UCuP2 in I4/mmm | r2SCAN | centroid of the occupied P 3p PDOS (EF = 0): -3.92 eV